Calculated properties

Formula  Symmetry  Case  Method  Result
Cs$_2$AgAlCl$_6$  Fm-3m, No. 225  carriers: both  a thermal average over PBEsol's bands (fitted to HSE06's)  electrons' conductivity mass on HSE06's bands 0.344 mₑ
CuGa$_3$P$_2$Se$_2$  P-4m2, No. 115  -  a thermal average over PBEsol's bands (fitted to HSE06's, with spin-orbit coupling)  electrons' conductivity mass on HSE06's bands 0.166 mₑ
BaZnO$_2$  P3$_1$21, No. 152  -  a thermal average over PBEsol's bands (fitted to HSE06's)  electrons' conductivity mass on HSE06's bands 0.405 mₑ
CaBi2O6  P-31m  -  a thermal average over PBEsol's bands (fitted to HSE06's)  electrons' conductivity mass on HSE06's bands 0.396 mₑ
ordered BeSiAs$_{1.5}$P$_{0.5}$  C2, No. 5  -  a thermal average over PBEsol's bands (fitted to HSE06's)  electrons' conductivity mass on HSE06's bands 0.422 mₑ
MgCdTe2  P-4m2  -  a thermal average over PBEsol's bands (fitted to HSE06's, with spin-orbit coupling)  electrons' conductivity mass on HSE06's bands 0.161 mₑ
AgAlTe2  I-42d  carriers: electrons  a thermal average over PBEsol's bands (fitted to HSE06's, with spin-orbit coupling)  electrons' conductivity mass on HSE06's bands 0.152 mₑ
ordered BeSnAs$_{1.5}$P$_{0.5}$  C2, No. 5  -  a thermal average over PBEsol's bands (fitted to HSE06's, with spin-orbit coupling)  electrons' conductivity mass on HSE06's bands 0.343 mₑ; holes' conductivity mass on HSE06's bands 0.317 mₑ
defect chalcopyrite CdAl2Te4  I-4  -  a thermal average over PBEsol's bands (fitted to HSE06's, with spin-orbit coupling)  electrons' conductivity mass on HSE06's bands 0.226 mₑ
ZnTe  F-43m  -  a thermal average over PBEsol's bands (fitted to HSE06's, with spin-orbit coupling)  electrons' conductivity mass on HSE06's bands 0.125 mₑ; holes' conductivity mass on HSE06's bands 0.477 mₑ
LiTlCdSe$_3$  Cm, No. 8  -  a thermal average over PBEsol's bands (fitted to HSE06's, with spin-orbit coupling)  electrons' conductivity mass on HSE06's bands 0.173 mₑ
ordered Cd$_{0.5}$Zn$_{0.5}$S  P-4m2, No. 115  -  a thermal average over PBEsol's bands (fitted to HSE06's)  electrons' conductivity mass on HSE06's bands 0.198 mₑ
chalcopyrite ZnSiAs$_2$  -  -  a thermal average over PBEsol's bands (fitted to HSE06's, with spin-orbit coupling)  electrons' conductivity mass on HSE06's bands 0.353 mₑ
B3 BeS  -  -  a thermal average over PBEsol's bands (fitted to HSE06's)  electrons' conductivity mass on HSE06's bands 0.366 mₑ
calcite-type GaBO$_3$  R-3c, No. 167  carriers: electrons  a thermal average over PBEsol's bands (fitted to HSE06's)  electrons' conductivity mass on HSE06's bands 0.592 mₑ
TbZnPO  P4/nmm, No. 129  -  a thermal average over PBEsol's bands (fitted to HSE06's)  electrons' conductivity mass on HSE06's bands 0.431 mₑ
AgCuAl2Te4  I-4  -  a thermal average over PBEsol's bands (fitted to HSE06's, with spin-orbit coupling)  electrons' conductivity mass on HSE06's bands 0.158 mₑ
ZnAl2GeN4  Pmn21  carriers: both  a thermal average over PBEsol's bands (fitted to HSE06's)  electrons' conductivity mass on HSE06's bands 0.281 mₑ; holes' conductivity mass on HSE06's bands 1.650 mₑ
AgZn2BO4  I-42m  -  a thermal average over PBEsol's bands (fitted to HSE06's)  electrons' conductivity mass on HSE06's bands 0.338 mₑ
ErZnAsO  P4/nmm  -  a thermal average over PBEsol's bands (fitted to HSE06's)  electrons' conductivity mass on HSE06's bands 0.303 mₑ
rock-salt BaO  Fm-3m, No. 225  -  a thermal average over PBEsol's bands (fitted to HSE06's)  electrons' conductivity mass on HSE06's bands 0.510 mₑ
CuAu-ordered Ga$_{0.5}$Al$_{0.5}$As  -  carriers: both  a thermal average over PBEsol's bands (fitted to HSE06's, with spin-orbit coupling)  electrons' conductivity mass on HSE06's bands 0.174 mₑ; holes' conductivity mass on HSE06's bands 0.513 mₑ
HgBeTe2  I-42d  -  a thermal average over PBEsol's bands (fitted to HSE06's, with spin-orbit coupling)  electrons' conductivity mass on HSE06's bands 0.195 mₑ
HgBeSe$_2$  I-42d, No. 122  -  a thermal average over PBEsol's bands (fitted to HSE06's)  electrons' conductivity mass on HSE06's bands 0.167 mₑ
ZnBeO$_2$  I-42d, No. 122  -  a thermal average over PBEsol's bands (fitted to HSE06's)  electrons' conductivity mass on HSE06's bands 0.398 mₑ